Relaxed structures from a DFT study of Fe on Ag's site at the 1/2⟨110⟩ edge dislocation in Ag (Fm-3m)

They can include metastable forms and reference structures, such as a clean host or a free molecule. Learned potentials proposed many of the starting structures, and made any amorphous part.

The defect in the perfect supercell (Ag287Fe, net moment 3 μB), relaxed in PBEsol with the first 48 atoms held:
288
Lattice="22.9323 0 0 11.4661 21.0646 0 0 0 9.93" pbc="T T T"
Ag 5.733 7.022 0
Ag 8.6 7.022 0
Ag 11.466 7.022 0
Ag 14.333 7.022 0
Ag 10.033 2.341 0.828
Ag 18.633 9.362 0.828
Ag 21.499 9.362 0.828
Ag 24.366 9.362 0.828
Ag 21.499 16.384 0.828
Ag 8.6 4.681 1.655
Ag 11.466 4.681 1.655
Ag 20.066 11.703 1.655
Ag 22.932 11.703 1.655
Ag 10.033 0 2.483
Ag 7.166 7.022 2.483
Ag 10.033 7.022 2.483
Ag 12.899 7.022 2.483
Ag 21.499 14.043 2.483
Ag 17.199 9.362 3.31
Ag 20.066 9.362 3.31
Ag 22.932 9.362 3.31
Ag 25.799 9.362 3.31
Ag 10.033 4.681 4.138
Ag 21.499 11.703 4.138
Ag 5.733 7.022 4.965
Ag 8.6 7.022 4.965
Ag 11.466 7.022 4.965
Ag 14.333 7.022 4.965
Ag 10.033 2.341 5.793
Ag 18.633 9.362 5.793
Ag 21.499 9.362 5.793
Ag 24.366 9.362 5.793
Ag 21.499 16.384 5.793
Ag 8.6 4.681 6.62
Ag 11.466 4.681 6.62
Ag 20.066 11.703 6.62
Ag 22.932 11.703 6.62
Ag 10.033 0 7.448
Ag 7.166 7.022 7.448
Ag 10.033 7.022 7.448
Ag 12.899 7.022 7.448
Ag 21.499 14.043 7.448
Ag 17.199 9.362 8.275
Ag 20.066 9.362 8.275
Ag 22.932 9.362 8.275
Ag 25.799 9.362 8.275
Ag 10.033 4.681 9.103
Ag 21.499 11.703 9.103
Ag 8.598 0 0
Ag 11.468 -0.001 0
Ag 17.201 7.019 0
Ag 20.066 7.019 0.002
Ag 22.932 7.019 0.002
Ag 25.797 7.019 0
Ag 17.199 14.044 0.001
Ag 20.066 14.044 0
Ag 22.933 14.044 0
Ag 25.799 14.044 0.001
Ag 14.323 21.059 0
Ag 25.804 21.062 -0.001
Ag 28.676 21.059 0.001
Ag 1.428 2.331 0.829
Ag 4.296 2.337 0.827
Ag 7.165 2.339 0.827
Ag 12.901 2.339 0.828
Ag 15.769 2.338 0.827
Ag 18.637 2.331 0.829
Ag 21.498 2.33 0.831
Ag 7.167 9.364 0.827
Ag 10.033 9.365 0.826
Ag 12.899 9.364 0.826
Ag 15.767 9.361 0.827
Ag 27.231 9.361 0.827
Ag 10.033 16.418 0.799
Ag 12.901 16.382 0.826
Ag 15.763 16.385 0.828
Ag 18.631 16.385 0.828
Ag 24.367 16.385 0.829
Ag 27.235 16.384 0.828
Ag 30.097 16.382 0.827
Ag 11.446 18.724 1.626
Ag 31.555 18.724 1.625
Ag 2.865 4.679 1.655
Ag 5.732 4.679 1.655
Ag 14.333 4.679 1.655
Ag 17.2 4.679 1.656
Ag 20.067 4.675 1.658
Ag 22.931 4.675 1.658
Ag 8.601 11.708 1.652
Ag 11.466 11.708 1.652
Ag 14.334 11.703 1.653
Ag 17.199 11.703 1.655
Ag 25.799 11.704 1.655
Ag 28.665 11.703 1.654
Ag 14.321 18.723 1.651
Ag 17.193 18.724 1.656
Ag 20.064 18.724 1.655
Ag 22.934 18.724 1.655
Ag 25.806 18.724 1.656
Ag 28.677 18.722 1.651
Ag 4.295 -0.002 2.481
Ag 7.163 -0.001 2.481
Ag 12.902 -0.001 2.482
Ag 21.499 0 2.494
Ag 4.3 7.021 2.483
Ag 15.766 7.021 2.483
Ag 18.633 7.02 2.483
Ag 21.499 7.02 2.484
Ag 24.365 7.02 2.483
Ag 12.9 14.044 2.48
Ag 15.765 14.045 2.482
Ag 18.632 14.044 2.483
Ag 24.366 14.044 2.483
Ag 27.234 14.045 2.483
Ag 30.099 14.044 2.48
Ag 10.033 14.053 2.474
Ag 12.891 21.058 2.483
Ag 27.238 21.062 2.482
Ag 30.107 21.059 2.483
Ag 2.864 2.338 3.309
Ag 5.731 2.339 3.31
Ag 8.599 2.34 3.31
Ag 11.467 2.34 3.31
Ag 14.335 2.339 3.31
Ag 17.202 2.337 3.309
Ag 20.066 2.337 3.317
Ag 22.931 2.337 3.317
Ag 5.733 9.363 3.31
Ag 8.6 9.364 3.308
Ag 11.466 9.364 3.308
Ag 14.333 9.363 3.31
Ag 11.464 16.389 3.298
Ag 14.329 16.386 3.311
Ag 17.197 16.385 3.311
Ag 20.065 16.384 3.311
Ag 22.933 16.384 3.311
Ag 25.802 16.385 3.312
Ag 28.669 16.385 3.312
Ag 31.534 16.389 3.299
Ag 4.299 4.68 4.138
Ag 7.166 4.681 4.138
Ag 12.9 4.681 4.138
Ag 15.767 4.679 4.138
Ag 18.633 4.68 4.14
Ag 21.499 4.679 4.142
Ag 24.365 4.68 4.139
Ag 7.167 11.704 4.136
Ag 10.033 11.705 4.134
Ag 12.899 11.704 4.136
Ag 15.765 11.705 4.137
Ag 18.632 11.703 4.138
Ag 24.366 11.703 4.138
Ag 27.233 11.704 4.137
Ag 12.889 18.724 4.139
Ag 15.758 18.724 4.138
Ag 18.63 18.724 4.138
Ag 21.499 18.724 4.138
Ag 24.369 18.724 4.138
Ag 27.24 18.724 4.138
Ag 30.109 18.724 4.137
Ag 32.965 18.724 4.138
Ag 2.863 -0.001 4.964
Ag 5.731 -0.001 4.964
Ag 8.599 0 4.965
Ag 11.467 0 4.965
Ag 14.335 -0.001 4.965
Ag 17.203 -0.002 4.964
Ag 17.2 7.021 4.966
Ag 20.066 7.02 4.967
Ag 22.932 7.02 4.967
Ag 25.799 7.021 4.965
Ag 8.601 14.047 4.959
Ag 11.466 14.047 4.959
Ag 14.33 14.047 4.966
Ag 17.197 14.045 4.965
Ag 20.065 14.044 4.966
Ag 22.933 14.044 4.966
Ag 25.801 14.045 4.966
Ag 28.668 14.046 4.966
Ag 11.464 21.06 4.977
Ag 31.535 21.06 4.978
Ag 1.433 2.34 5.795
Ag 4.298 2.339 5.793
Ag 7.166 2.34 5.793
Ag 12.9 2.34 5.793
Ag 15.767 2.339 5.793
Ag 18.632 2.34 5.795
Ag 21.499 2.331 5.801
Ag 7.167 9.364 5.792
Ag 10.033 9.364 5.792
Ag 12.899 9.364 5.792
Ag 15.766 9.363 5.792
Ag 27.232 9.363 5.792
Ag 10.033 16.384 5.782
Ag 12.891 16.39 5.792
Ag 15.761 16.386 5.794
Ag 18.63 16.385 5.794
Ag 24.369 16.385 5.794
Ag 27.238 16.386 5.795
Ag 30.107 16.39 5.793
Ag 2.867 4.681 6.622
Ag 5.733 4.681 6.62
Ag 14.333 4.681 6.62
Ag 17.199 4.681 6.622
Ag 20.066 4.676 6.623
Ag 22.931 4.676 6.623
Ag 8.601 11.709 6.617
Ag 11.465 11.709 6.618
Ag 14.332 11.705 6.619
Ag 17.199 11.705 6.62
Ag 25.8 11.705 6.62
Ag 28.667 11.705 6.62
Ag 14.321 18.726 6.625
Ag 17.193 18.725 6.62
Ag 20.064 18.724 6.621
Ag 22.934 18.724 6.621
Ag 25.805 18.724 6.62
Ag 28.677 18.726 6.625
Ag 31.552 18.724 6.649
Ag 11.443 18.725 6.65
Ag 1.435 0.002 7.449
Ag 4.297 0 7.448
Ag 7.165 -0.001 7.447
Ag 12.901 -0.001 7.448
Ag 15.768 -0.001 7.448
Ag 18.631 0.002 7.45
Ag 4.301 7.023 7.448
Ag 15.765 7.023 7.448
Ag 18.633 7.019 7.449
Ag 21.499 7.019 7.449
Ag 24.365 7.019 7.449
Ag 15.763 14.046 7.448
Ag 18.631 14.045 7.448
Ag 24.367 14.045 7.448
Ag 27.236 14.047 7.449
Ag 10.034 14.054 7.445
Ag 12.895 14.053 7.447
Ag 30.104 14.053 7.447
Ag 32.965 21.031 7.477
Ag 2.866 2.34 8.277
Ag 5.733 2.34 8.275
Ag 8.599 2.34 8.275
Ag 11.466 2.34 8.275
Ag 14.333 2.34 8.275
Ag 17.2 2.34 8.277
Ag 20.068 2.329 8.279
Ag 22.93 2.329 8.279
Ag 5.735 9.365 8.275
Ag 8.6 9.365 8.274
Ag 11.466 9.365 8.274
Ag 14.331 9.365 8.275
Ag 11.445 16.416 8.28
Ag 14.322 16.389 8.275
Ag 17.194 16.386 8.276
Ag 20.064 16.385 8.276
Ag 22.934 16.384 8.276
Ag 25.804 16.386 8.277
Ag 28.675 16.389 8.276
Ag 31.552 16.415 8.28
Ag 4.3 4.681 9.103
Ag 7.166 4.681 9.103
Ag 12.899 4.681 9.103
Ag 15.766 4.681 9.104
Ag 18.634 4.675 9.105
Ag 21.499 4.675 9.106
Ag 24.363 4.675 9.104
Ag 7.168 11.709 9.101
Ag 10.033 11.709 9.1
Ag 12.898 11.709 9.101
Ag 15.766 11.703 9.102
Ag 18.633 11.703 9.102
Ag 24.366 11.703 9.103
Ag 27.232 11.703 9.102
Ag 12.856 18.724 9.104
Ag 15.754 18.724 9.103
Ag 18.628 18.725 9.103
Ag 21.499 18.724 9.103
Ag 24.37 18.724 9.103
Ag 27.244 18.724 9.103
Ag 30.142 18.724 9.102
Fe 32.965 18.724 9.103
Ag 5.728 -0.002 9.928
Ag 14.333 14.044 9.928
Ag 28.666 14.044 9.928
Ag 8.602 14.055 9.926
Ag 11.464 14.055 9.926
Ag 31.553 21.033 9.926
Ag 34.378 21.033 9.925
